We ran DFT-HSE06 on a Ca-on-La substitution in La2NiAl4Ge2 [I4/mmm] (1/8 substitution) and found that its DOS within ~0.4 eV of EF is 0.338 states/eV per atom.
We ran DFT-r2SCAN on a neutral Ga antisite on the P site (site 4 of 7) in Ga5Al2P7 [Cm] (42-atom supercell) (remark: doubtful: the moment doesn't fit the electron count, so bands are partly filled on this k-mesh) and found that its theoretical largest energy gap near the Fermi level is 0.891 eV and its theoretical energy of the lowest unoccupied state relative to the highest occupied state is 0.000 eV.
We ran DFT-HSE06 on the (010) surface of Ge9C [Cm] (3.9 Å thick layer) and found that its E_vac − E_VBM is 4.8 eV.
We ran r2SCAN+D3(BJ) on a neutral missing N atom in VNCl4 [P-1] (vs. pure elements, 36 atoms/cell) and found that its formation energy E_f is -1.6 eV.
We ran DFT-HSE06 on MgZn3SeTe3 [Cm] and found that its lattice parameter a is 15.99 Å, its lattice constant b is 4.311 Å, its c-axis length is 7.482 Å, its crystallographic density Dx is 4.957 g/cm^3, its avg. NN distance rNN is 2.589 Å and its β (conventional cell) is 117.6 deg.
We ran DFT-r2SCAN on Zn substituting for Co in Co2HfSi2 [I4/mmm] (1 in 10) and found that its lattice parameter a is 3.712 Å, its c-axis length is 9.621 Å, its average nearest-neighbor distance at the 4-coordinate dopant site is 2.331 Å and its atomic volume change ΔΩ/Ω0 is 1.474 %.
We ran SOGGA on Ca2CuGe2 [C2/m] (remark: doubtful: it includes the strain energy of another functional's geometry) and found that its E_f is -0.6 eV per atom.
We ran DFT-PBEsol on Pd5Ni2 [I4/mmm] and found that its DOS within ~0.4 eV of EF is 1.616 states/eV per atom, its spin polarization near EF is -28.19 % and its largest single-site spin moment (m_max) is 0.793 μ_B.
When the (11-20) surface of NaScS2 [R-3m] (3.7 Å thick layer) is calculated with r2SCAN+rVV10, the E_vac − E_VBM is 6.1 eV.
We ran DFT-PBEsol on the (100) surface of ThCr2Si2-type ErFe2Ge2 (3.9 Å thick layer) and found that its net magnetic moment μ is 1.2 Bohr magnetons per atom.
When β-MoSi2 is calculated with PBEsol+DMFT, the largest long-lived d-shell local moment in the paramagnetic state is 0.035 μ_B and the instantaneous d-shell moment (maximum over sites) is 1.676 μ_B.
We ran DD-r2SCANH on a Te-on-Br substitution in H6AlO4Br [C2/c] (1/4 substitution) (remark: doubtful) and found that its theoretical largest energy gap near the Fermi level is 3.807 eV.
When a Bi-on-Cd substitution in stannite Cu2CdGeSe4 (1/5 substitution) is calculated with DFT-r2SCAN, the lattice parameter a is 5.861 Å, the c-axis length is 10.93 Å, the average nearest-neighbor distance at the 4-coordinate dopant site is 2.849 Å and the atomic volume change ΔΩ/Ω0 is 1.669 %.
When CdHfTiO5 [Cmc21] is calculated with DFT-r2SCAN, the strong optical absorption onset E_onset at 10 μm⁻¹ is 3.753 eV, the optical reflectance for 589 nm light is 14.19 %, the index of refraction at 589 nm is 2.209, the absorption index k at 589 nm is 0.000, the index of refraction at 193 nm is 2.445 and the absorption index k at 193 nm is 1.010.
We ran DFT-HSE06 on the (10-10) surface of BaO [P6_3/mmc] (15.6 Å thick layer) and found that its theoretical lowest direct bandgap is 2.779 eV. In experiments on bulk BaO (NaCl type, Fm-3m), the smallest direct gap is 3.98 eV (single crystal, 2 K, direct gap at X point).
We ran DFT-r2SCAN on a neutral In vacancy in Zr2AgIn [I4/mmm] (32-atom cell, from the pure elements) and found that its formation energy E_f is 2.9 eV.
When the (11-20) surface of BaTa2O6 [P-31m] (8.0 Å thick layer) is calculated with BLYP, the E_vac − E_CBM is 2.9 eV.
When Se substituting for Cl (1-fold site) in K4Ru2OCl10 [I4/mmm] (1 in 20) is calculated with r2SCAN+D3(BJ)-ATM (remark: doubtful: it includes the strain energy of another functional's geometry), the substitution energy is 2.1 eV.
When an Al-on-Zn substitution (site 1 of 2) in CdHg3Zn2S6 [P3m1] (12.5% Al doping) is calculated with DFT-PBEsol, the theoretical energy of the lowest unoccupied state relative to the highest occupied state is 0.000 eV and the theoretical largest energy gap near the Fermi level is 0.234 eV.
When Sr3VPO8 [R3m] is calculated with LAK (remark: doubtful), the CBM effective mass is 5.95 m_0.
When the (100) surface of HfTiC2 [Pmmn] (9.5 Å thick layer) is calculated with r2SCAN+rVV10, the DOS within ~0.2 eV of EF is 0.302 states/eV per atom.
When the (11-20) surface of ZrTiAs2 [P6_3mc] (3.7 Å thick layer) is calculated with DFT-PBEsol, the surface energy is 1.2 J/m^2.
When Fe4Co7Pt3 [P4mm] is calculated with EAM (force field) (remark: doubtful: it relaxed to a cell whose proportions differ from the given one's by over 8%), the K0 is 218 GPa.
When BeZnGe2As4 [I-4] is calculated with SOGGA (remark: doubtful: it includes the strain energy of another functional's geometry), the E_f is -0.1 eV per atom.